Calculations on Sn2TeSe4S2 (C2, monoclinic) with r2SCAN yield a calculated band gap of 0.63 eV.
Calculations on Sn2Al3PtCa3 (P-62m, hexagonal) with HSE06 yield a calculated band gap of 0.00 eV.
Calculations on PtHf2Se3Te3 (Cm, monoclinic) (-3% uniaxial strain along [010]) with HSE06+D3(BJ) yield a calculated band gap of 0.54 eV.
Calculations on MgPt6Ag (Fm-3m) with HSE06 yield a calculated band gap of 0.00 eV.
Calculations on Ti3Si (Pm-3n, cubic) (on the lattice of V3Si) with HSE06 yield a calculated band gap of 0.00 eV.
Calculations on LiCa (Pm-3m, cubic) with HSE06 yield a calculated band gap of 0.00 eV.
Calculations on AlCdAuS3 (Cm, monoclinic) with HSE06 yield a calculated band gap of 1.47 eV.
Calculations on Cd5S3Te2 (I-4m2, tetragonal) (-0.75% uniaxial strain along [001]) with PBEsol yield a calculated band gap of 0.46 eV. When CdS0.6Te0.4 (alloy) is measured, the optical gap is 1.54 eV (film, direct allowed transition, Tauc plot).
With HSE06, we obtain for SnPtZr (F-43m, cubic) (-3% uniaxial strain along [001]) a calculated band gap of 1.17 eV.
With HSE06, we obtain for Ag2GeTe3 (Cm) a calculated band gap of 0.00 eV. As measured, Ag2GeTe3 (phase not stated) has a band gap of 0.25 eV (electrical).
With HSE06, we obtain for ZrAg2CdS4 (I-4, tetragonal) a calculated band gap of 2.64 eV.
With evGW0@r2SCAN, we obtain for alpha-SnS (+3% biaxial strain in the (100) plane, other dimensions held) (remark: doubtful: the result may owe much to the strain of another method's geometry) a calculated band gap of 1.88 eV. As measured, unstrained SnS (Pnma) has a band gap of 1.1 eV.
With HSE06, we obtain for 1T-SiTe2 (P-3m1) (+2.4% biaxial strain in the (0001) plane, other dimensions held) a calculated band gap of 0.00 eV.
Calculations on ZnRh2In (Fm-3m) (on the lattice of FeRh2In) with HSE06 yield a calculated band gap of 0.00 eV.
Calculations on Ta2WNb2 (I4mm) with optB88-vdW yield a calculated band gap of 0.00 eV.
With r2SCAN, we obtain for Na4H2O2BrCl (Pm) (-2% uniaxial strain along [010]) a calculated band gap of 4.28 eV.
With DD-RSH-CAM, we obtain for LiSrAs (P63/mmc) a calculated band gap of 1.90 eV.
With r2SCAN, we obtain for Pb2CdS3 (P-3m1) a calculated band gap of 1.05 eV.
Calculations on Ag3Pt (Pm-3m, cubic) (at 2 GPa) with SCAN yield a calculated band gap of 0.00 eV.
With HSE12, we obtain for GaAl5N5P (P3m1) a calculated band gap of 0.00 eV.
Calculations on Ti2ZrScSb2 (I4mm, tetragonal) with PBEsol yield a calculated band gap of 0.00 eV.
With HISS, we obtain for La4Cu3Ge (Pmm2) a calculated band gap of 0.00 eV.
With AM05, we obtain for Ga2AlInP3As (Pm, monoclinic) a calculated band gap of 1.07 eV.
Calculations on Ga2Ru (Fddd, orthorhombic) with MN12-SX yield a calculated band gap of 0.73 eV. When Ga2Ru (Fddd) is measured, the optical gap is 0.85 eV (300 K, direct).
Calculations on Cs3RbLi2P2 (Pm) (-1.5% uniaxial strain along [100]) with r2SCAN+D3(BJ)-ATM yield a calculated band gap of 1.42 eV.
Calculations on LiNbFeSn (F-43m) with N12-SX yield a calculated band gap of 1.21 eV.
With HSE03, we obtain for rock-salt ZnO (Fm-3m, cubic) (+3.6% shear strain between [110] and [001]) a calculated band gap of 2.36 eV. Measurements on unstrained ZnO (hexagonal, P63mc) find a band gap of 3.35 eV.
With HSE06, we obtain for BiZnCsF6 (P312, trigonal) (-1.5% biaxial strain in the (10-10) plane) a calculated band gap of 5.89 eV.
With HISS+SOC, we obtain for BiZnHf (I4/mmm, tetragonal) a calculated band gap of 0.00 eV.
With DD-RSH-CAM, we obtain for Zn2CdMgBa2Se6 (C2/m, monoclinic) (-0.8% biaxial strain in the (010) plane) a calculated band gap of 3.21 eV.
Calculations on Sc2AlN3 (P-3m1) with SCAN yield a calculated band gap of 0.75 eV.
With PBEsol, we obtain for rock-salt BaO a calculated band gap of 1.88 eV. In experiments on it, the band gap is 4.0 eV (rocksalt).